{"compound": "Y2Ag2SeS3", "space_group": "Cm", "method": "r2SCAN", "square root of the per-axis mean-square displacement (MSD) of Ag at 298 K [angstrom]": 0.151, "square root of the per-axis mean-square displacement (MSD) of Y at 298 K [angstrom]": 0.094, "square root of the per-axis mean-square displacement (MSD) of Se at 298 K [angstrom]": 0.098, "square root of the per-axis mean-square displacement (MSD) of S at 298 K [angstrom]": 0.098}
{"compound": "SrCaGaGeN", "space_group": "P21/m", "method": "r2SCAN", "u_rms(Ga) along a at 298 K [angstrom]": 0.081, "u_rms(Ga) along b at 298 K [angstrom]": 0.084, "r.m.s. amplitude of thermal vibration of Ga along the c-axis at T = 298 K [angstrom]": 0.105, "u_rms(Ge) along a at 298 K [angstrom]": 0.090, "u_rms(Ge) along b at 298 K [angstrom]": 0.082, "r.m.s. amplitude of thermal vibration of Ge along the c-axis at T = 298 K [angstrom]": 0.118}
{"compound": "γ-triphosphorus pentanitride", "space_group": "Imm2", "method": "r2SCAN", "maximum polar-mode LO frequency ωLO [1/cm]": 1297}
{"compound": "BiInF4", "space_group": "I41/amd", "method": "r2SCAN", "remark": "has imaginary modes", "min. phonon freq. (imag. as negative) [1/cm]": -139, "upper limit of the phonon spectrum [1/cm]": 393}
{"compound": "Ni2SnP", "space_group": "Pnma", "method": "r2SCAN", "average volume per atom [Å3/atom]": 14.5}
{"compound": "CaGeSe2", "space_group": "Pm", "system": "free carriers (electrons)", "method": "HSE06 + spin-orbit coupling", "highest power factor normalised by the relaxation time at 300 K [×10¹⁰ W/(m K² s)]": 5.0, "highest power factor normalised by the relaxation time at 600 K [×10¹⁰ W/(m K² s)]": 19, "highest power factor normalised by the relaxation time at 900 K [×10¹⁰ W/(m K² s)]": 43}
{"compound": "ZnIn2Te2Se2", "space_group": "P1", "method": "r²SCAN+rVV10", "average volume per atom [Å3/atom]": 30.1}
{"compound": "ZnGa2SeS3", "space_group": "P1", "system": "calculated at 300 K", "method": "r2SCAN", "lattice thermal conductivity [W/m-K]": 12, "lattice thermal conductivity without isotope scattering [W/m-K]": 12, "κL at 100 nm grain size [W/m-K]": 5.1, "lattice thermal diffusivity [mm²/s]": 7.0, "CV/V [MJ/(m³ K)]": 1.72, "Cv-weighted anharmonic phonon linewidth as % of frequency": 1.0}
{"compound": "ordered GeTe0.2Se0.8", "space_group": "C2/m", "method": "HSE06 + spin-orbit coupling", "ni(300 K) [cm⁻³]": 4e+15, "ni(600 K) [cm⁻³]": 4.2e+17, "ni(900 K) [cm⁻³]": 3.4e+18}
{"compound": "magnesium metagermanate (MgGeO3)", "space_group": "P21/m", "system": "free carriers (electrons)", "method": "r²SCAN + spin-orbit coupling", "Seebeck coefficient S at T = 300 K and doping concentration 1e+18 cm⁻³ [μV K⁻¹]": -374, "Seebeck coefficient S at T = 300 K and doping concentration 1e+19 cm⁻³ [μV K⁻¹]": -186, "Seebeck coefficient S at T = 300 K and doping concentration 1e+20 cm⁻³ [μV K⁻¹]": -56}
{"compound": "KAs4O6Br", "space_group": "P6/mmm", "system": "O 1s photoelectron line, reference: IrO2, in space group 136", "method": "r2SCAN", "electron binding energy with the valence band edge Ev taken as zero [eV]": 530.01, "core-level ΔEb [eV]": 0.01, "initial-state core-level shift [eV]": -1.62, "screening correction to the initial-state core-level shift [eV]": 1.62}
{"compound": "Cu2ZnSnTe2Se2", "space_group": "Fmm2", "system": "calculated at 300 K", "method": "r²SCAN+rVV10", "median mean free path (MFP) of heat-conducting phonons [nm]": 120, "median speed of heat-carrying phonons [km s⁻¹]": 2.0, "τ_median of heat-conducting phonons [ps]": 56}